Computed values

Within r2SCAN+rVV10, HI on Ru(0001)-(1×1)-H with H in fcc hollow sites (adsorbed without dissociation, 0.99/nm²) is found to have a net QTAIM charge of the adsorbate of 0.00 e and a work function change upon adsorption of -0.20 eV. CoCp(CO)2 adsorbed on bare α-quartz SiO2(0001), closed by siloxane bridges (coverage 0.70 per nm², intact) was studied in r2SCAN+rVV10, where its net QTAIM charge of the adsorbate equals 0.02 e and its E_vac(after adsorption) − E_vac(before adsorption) equals -0.25 eV. Mo(PF3)6 adsorbed on Mo(110) precovered with 4.6 N per nm² (1.75 nm² cell) was studied in rev-vdW-DF2 (remark: the search may have missed a lower arrangement of the layer), where its net atoms-in-molecules (AIM) charge of the adsorbate equals -0.09 e, its adsorption-induced work function change equals -0.08 eV and its ω_max of the adsorbate (harmonic) equals 911 cm-1. Within rev-vdW-DF2, C-precovered Rh(111) (4.0 C per nm²) with adsorbed CNH2 (1.01 nm² of surface per periodic cell) is found to have a net atoms-in-molecules (AIM) charge of the adsorbate of -0.02 e, an adsorption-induced work function change of -0.97 eV and an ω_max of the adsorbate (harmonic) of 3526 cm-1.